Calculated properties

monoclinic Sc4Ta2In3N3 (C2/c, #15); DFT (r2SCAN); ⟨V_Bader⟩(Sc): 10.6 Å^3; ⟨V_Bader⟩(Ta): 16.8 Å^3; ⟨V_Bader⟩(In): 27.2 Å^3; ⟨V_Bader⟩(N): 12.7 Å^3